Calculated properties

scalar-relativistic Hartree-Fock gives a two-atom system of uncharged F and Mn in free space (head-on approach along the lowest potential curve found, at the stated c.m. energy) (remark: not checked against measurements) a minimum internuclear distance at a collision energy of 1 eV of 1.420 Å, a minimum internuclear distance at a collision energy of 3 eV of 1.364 Å, a minimum internuclear distance at a collision energy of 10 eV of 1.226 Å, a minimum internuclear distance at a collision energy of 30 eV of 1.034 Å, a minimum internuclear distance at a collision energy of 100 eV of 0.765 Å and a minimum internuclear distance at a collision energy of 300 eV of 0.566 Å. scalar-relativistic r²SCAN gives a two-atom system of uncharged P and Zn in free space (head-on approach along the lowest potential curve found, at the stated c.m. energy) (remark: not checked against measurements) a minimum internuclear distance at a collision energy of 1000 eV of 0.4773 Å and a minimum internuclear distance at a collision energy of 3000 eV of 0.3188 Å. scalar-relativistic PBE0 gives a two-atom system of uncharged B and Te in free space (head-on approach along the lowest potential curve found, at the stated c.m. energy) (remark: not checked against measurements) a minimum internuclear distance at a collision energy of 1 eV of 1.507 Å, a minimum internuclear distance at a collision energy of 3 eV of 1.451 Å, a minimum internuclear distance at a collision energy of 10 eV of 1.321 Å, a minimum internuclear distance at a collision energy of 30 eV of 1.125 Å, a minimum internuclear distance at a collision energy of 100 eV of 0.851 Å and a minimum internuclear distance at a collision energy of 300 eV of 0.622 Å. scalar-relativistic Hartree-Fock predicts that a two-atom system of uncharged Si and I in free space (head-on approach along the lowest potential curve found, at the stated c.m. energy) (remark: not checked against measurements) has a minimum internuclear distance at a collision energy of 1 eV of 1.953 Å, a minimum internuclear distance at a collision energy of 3 eV of 1.854 Å, a minimum internuclear distance at a collision energy of 10 eV of 1.660 Å, a minimum internuclear distance at a collision energy of 30 eV of 1.412 Å, a minimum internuclear distance at a collision energy of 100 eV of 1.084 Å and a minimum internuclear distance at a collision energy of 300 eV of 0.811 Å. scalar-relativistic Hartree-Fock predicts that a two-atom system of uncharged P and Mn in free space (head-on approach along the lowest potential curve found, at the stated c.m. energy) (remark: not checked against measurements) has a minimum internuclear distance at a collision energy of 3 eV of 1.816 Å, a minimum internuclear distance at a collision energy of 10 eV of 1.525 Å, a minimum internuclear distance at a collision energy of 30 eV of 1.200 Å, a minimum internuclear distance at a collision energy of 100 eV of 0.912 Å, a minimum internuclear distance at a collision energy of 300 eV of 0.689 Å and a minimum internuclear distance at a collision energy of 1000 eV of 0.4585 Å. scalar-relativistic PBE0 gives an isolated pair of neutral Si and Cu atoms (lowest electronic state found, head-on collision, by centre-of-mass energy) (remark: not checked against measurements) a minimum internuclear distance at a collision energy of 1000 eV of 0.4611 Å and a minimum internuclear distance at a collision energy of 3000 eV of 0.3076 Å. scalar-relativistic CCSD(T) gives a two-atom system of uncharged Cu and Kr in free space (head-on approach along the lowest potential curve found, at the stated c.m. energy) (remark: not checked against measurements) a minimum internuclear distance at a collision energy of 1000 eV of 0.589 Å and a minimum internuclear distance at a collision energy of 3000 eV of 0.4089 Å. scalar-relativistic ωB97M-V predicts that a two-atom system of uncharged Sb and Pb in free space (head-on approach along the lowest potential curve found, at the stated c.m. energy) (remark: not checked against measurements; lacks spin-orbit coupling, which matters here) has a minimum internuclear distance at a collision energy of 1 eV of 2.106 Å, a minimum internuclear distance at a collision energy of 3 eV of 2.004 Å, a minimum internuclear distance at a collision energy of 10 eV of 1.812 Å, a minimum internuclear distance at a collision energy of 30 eV of 1.577 Å and a minimum internuclear distance at a collision energy of 100 eV of 1.295 Å. scalar-relativistic ωB97M-V gives a two-atom system of uncharged Ca and Re in free space (head-on approach along the lowest potential curve found, at the stated c.m. energy) (remark: not checked against measurements) a minimum internuclear distance at a collision energy of 300 eV of 0.844 Å, a minimum internuclear distance at a collision energy of 1000 eV of 0.615 Å and a minimum internuclear distance at a collision energy of 3000 eV of 0.4373 Å. scalar-relativistic LDA gives the Hg + Hg system (two neutral atoms in free space) (head-on approach along the lowest potential curve found, at the stated c.m. energy) (remark: not checked against measurements) a minimum internuclear distance at a collision energy of 1000 eV of 0.803 Å and a minimum internuclear distance at a collision energy of 3000 eV of 0.602 Å. scalar-relativistic Hartree-Fock predicts that a two-atom system of uncharged N and Os in free space (head-on approach along the lowest potential curve found, at the stated c.m. energy) (remark: not checked against measurements; lacks spin-orbit coupling, which matters here) has a minimum internuclear distance at a collision energy of 1 eV of 1.466 Å, a minimum internuclear distance at a collision energy of 3 eV of 1.366 Å, a minimum internuclear distance at a collision energy of 10 eV of 1.222 Å, a minimum internuclear distance at a collision energy of 30 eV of 1.057 Å and a minimum internuclear distance at a collision energy of 100 eV of 0.854 Å. scalar-relativistic r²SCAN predicts that a two-atom system of uncharged F and Cr in free space (head-on approach along the lowest potential curve found, at the stated c.m. energy) (remark: not checked against measurements) has a minimum internuclear distance at a collision energy of 1 eV of 1.318 Å, a minimum internuclear distance at a collision energy of 3 eV of 1.273 Å, a minimum internuclear distance at a collision energy of 10 eV of 1.165 Å, a minimum internuclear distance at a collision energy of 30 eV of 0.993 Å, a minimum internuclear distance at a collision energy of 100 eV of 0.754 Å and a minimum internuclear distance at a collision energy of 300 eV of 0.566 Å. scalar-relativistic ωB97M-V gives an isolated pair of neutral P and Lu atoms (lowest electronic state found, head-on collision, by centre-of-mass energy) (remark: not checked against measurements) a minimum internuclear distance at a collision energy of 1000 eV of 0.566 Å and a minimum internuclear distance at a collision energy of 3000 eV of 0.3966 Å. scalar-relativistic MP2 gives a two-atom system of uncharged O and Ta in free space (head-on approach along the lowest potential curve found, at the stated c.m. energy) (remark: not checked against measurements) a minimum internuclear distance at a collision energy of 300 eV of 0.672 Å, a minimum internuclear distance at a collision energy of 1000 eV of 0.4746 Å and a minimum internuclear distance at a collision energy of 3000 eV of 0.3232 Å. scalar-relativistic Hartree-Fock predicts that a two-atom system of uncharged Li and Sc in free space (head-on approach along the lowest potential curve found, at the stated c.m. energy) (remark: not checked against measurements) has a minimum internuclear distance at a collision energy of 1000 eV of 0.2519 Å and a minimum internuclear distance at a collision energy of 3000 eV of 0.1354 Å. scalar-relativistic PBE0 predicts that a two-atom system of uncharged H and Cr in free space (head-on approach along the lowest potential curve found, at the stated c.m. energy) (remark: not checked against measurements) has a minimum internuclear distance at a collision energy of 1000 eV of 0.1474 Å and a minimum internuclear distance at a collision energy of 3000 eV of 0.0715 Å.